First-principles data

crystal	symmetry	case	functional	result	measured
trigonal Ge2SnC3	P3m1, no. 156	-	rev-vdW-DF2	theoretical density 6.008 g/cc; mean NN distance 1.936 Å; lattice parameter a 2.966 Å; c-axis length 10.88 Å; average distance from the Sn site to the atoms in its nearest-neighbour shell 2.321 Å	-
In6AlSb7	I-4m2	-	LDA	theoretical density 5.644 g/cc; mean NN distance 2.769 Å; lattice parameter a 4.551 Å; c-axis length 44.55 Å; mean distance d_avg of the 4 nearest atoms from the Sb site 2.777 Å	-
trigonal ordered TiS1.5Te0.5	P3m1, no. 156	-	rev-vdW-DF2	theoretical density 4.220 g/cc; mean NN distance 2.496 Å; lattice parameter a 3.407 Å; c-axis length 25.02 Å; mean distance d_avg of the 6 nearest atoms from the Ti site 2.533 Å	-
cubic SrNbO3	-	-0.5% uniaxial strain along [110]	PBE	theoretical density 5.668 g/cc; mean NN distance 2.196 Å; shortest Sr–neighbor distance in the first coordination shell 2.859 Å; maximum first-shell bond length around strontium 2.880 Å; mean transverse strain ε_trans 0.169 %	-
tetragonal HfSnO4	P-4m2, no. 115	-	PBE	theoretical density 8.543 g/cc; mean NN distance 2.053 Å; lattice parameter a 3.601 Å; c-axis length 5.415 Å; mean distance d_avg of the 4 nearest atoms from the Sn site 2.062 Å	-
GeO	Cmc21	-	rev-vdW-DF2	theoretical density 4.882 g/cc; mean NN distance 1.956 Å; lattice parameter a 4.495 Å; unit-cell edge length b 4.783 Å; c-axis length 11.22 Å; mean distance d_avg of the 4 nearest atoms from the Ge site 2.166 Å	-
pyrite-type platinum diantimonide	Pa-3, no. 205	+1% biaxial strain in the (001) plane	r²SCAN	theoretical density 10.44 g/cc; mean NN distance 2.701 Å; shortest Pt–neighbor distance in the first coordination shell 2.701 Å; maximum first-shell bond length around platinum 2.716 Å; out-of-plane strain ε⊥ for the (001) orientation -0.440 %	unstrained PtSb2 (geversite, pyrite type, Pa-3): density 10.91 g/cm³
trigonal YLiOS	P3m1, no. 156	-	PBE	theoretical density 3.337 g/cc; mean NN distance 2.186 Å; lattice parameter a 3.920 Å; c-axis length 5.380 Å; mean distance d_avg of the 3 nearest atoms from the S site 2.310 Å	-
tetragonal Al4AsPN2	P-42m, no. 111	-	PBEsol	theoretical density 3.309 g/cc; mean NN distance 2.070 Å; lattice parameter a 4.943 Å; c-axis length 4.966 Å; mean distance d_avg of the 4 nearest atoms from the Al site 2.159 Å	-
monoclinic RuCoIr2Si8	P2/m, no. 10	-	LDA	theoretical density 7.504 g/cc; mean NN distance 2.332 Å; lattice parameter a 6.881 Å; unit-cell edge length b 3.829 Å; c-axis length 6.899 Å; conventional unit cell angle β 110.6 degrees	-
orthorhombic TlBiI4	Cmmm, no. 65	-	PBEsol	theoretical density 5.537 g/cc; mean NN distance 3.107 Å; lattice parameter a 10.95 Å; unit-cell edge length b 11.16 Å; c-axis length 4.521 Å; mean distance d_avg of the 6 nearest atoms from the Bi site 3.082 Å	-
tetragonal CaHfLi2Sn4	P4/mmm, no. 123	-	PBEsol	theoretical density 6.692 g/cc; mean NN distance 3.072 Å; lattice parameter a 4.508 Å; c-axis length 8.635 Å; mean distance d_avg of the 12 nearest atoms from the Li site 3.144 Å	-
cubic antiperovskite Fe3ZnC	-	-0.8% biaxial strain in the (001) plane	PBE	theoretical density 7.591 g/cc; mean NN distance 2.037 Å; shortest C–neighbor distance in the first coordination shell 1.877 Å; maximum first-shell bond length around carbon 1.901 Å; out-of-plane strain ε⊥ for the (001) orientation 0.464 %	-
ZrSi3O8	Pm	-	PBEsol	theoretical density 3.007 g/cc; mean NN distance 1.693 Å; lattice parameter a 5.578 Å; unit-cell edge length b 3.634 Å; c-axis length 8.267 Å; conventional unit cell angle β 90.00 degrees	-
CuAu-ordered In0.5Ga0.5Sb	-	-	PBEsol	theoretical density 5.667 g/cc; mean NN distance 2.702 Å; lattice parameter a 4.460 Å; c-axis length 6.307 Å; smallest separation between any gallium atom and another atom 2.672 Å	-
hexagonal TiGe	P63/mmc, no. 194	-	PBEsol	theoretical density 4.798 g/cc; mean NN distance 2.501 Å; lattice parameter a 4.388 Å; c-axis length 5.002 Å; mean distance d_avg of the 4 nearest atoms from the Ti site 2.517 Å	TiGe (orthorhombic, Pmm2): density 5.86 g/cm³
monoclinic ordered GeS0.25Se0.75	Cm, no. 8	-	r2SCAN+rVV10	theoretical density 5.064 g/cc; mean NN distance 2.491 Å; lattice parameter a 8.979 Å; unit-cell edge length b 7.518 Å; c-axis length 11.76 Å; conventional unit cell angle β 112.4 degrees	-
TiWO5	I4mm	-	PBE	theoretical density 4.184 g/cc; mean NN distance 1.856 Å; lattice parameter a 5.163 Å; c-axis length 9.281 Å; mean distance d_avg of the 5 nearest atoms from the Ti site 1.897 Å	-
cubic barium iron tantalate (Ba2FeTaO6)	Fm-3m, no. 225	-	PBEsol	theoretical density 7.587 g/cc; mean NN distance 2.177 Å; lattice parameter a 8.102 Å; mean distance d_avg of the 6 nearest atoms from the Fe site 2.052 Å	-
AlPSe4	I222	-	PBE+D3(BJ)	theoretical density 3.876 g/cc; mean NN distance 2.266 Å; lattice parameter a 5.836 Å; unit-cell edge length b 5.949 Å; c-axis length 9.227 Å; mean distance d_avg of the 2 nearest atoms from the Se site 2.322 Å	-
Pb2SSe	P4/mmm	-	PBEsol	theoretical density 8.073 g/cc; mean NN distance 2.999 Å; lattice parameter a 4.245 Å; c-axis length 5.998 Å; smallest separation between any lead atom and another atom 2.999 Å	-
monoclinic Ti4GeCSn2	Pm, no. 6	-	PBEsol	theoretical density 5.844 g/cc; mean NN distance 2.402 Å; lattice parameter a 7.215 Å; unit-cell edge length b 3.088 Å; c-axis length 7.423 Å; conventional unit cell angle β 118.1 degrees	-
cubic Lu2CaS4	Fd-3m, no. 227	-	PBE	theoretical density 4.737 g/cc; mean NN distance 2.696 Å; lattice parameter a 11.33 Å; mean distance d_avg of the 4 nearest atoms from the Ca site 2.695 Å	Lu2CaS4 (Yb3S4 type, Pnma): density 5.43 g/cm³ (X-ray density, X-ray diffraction)
Cu2O	Pn-3m	+0.8% biaxial strain in the (110) plane	PBE	theoretical density 5.930 g/cc; mean NN distance 1.867 Å; shortest Cu–neighbor distance in the first coordination shell 1.866 Å; maximum first-shell bond length around copper 1.868 Å; out-of-plane strain ε⊥ for the (110) orientation -1.397 %	unstrained Cu2O (cubic, Pn-3m): density 6 g/cm³ (298 K)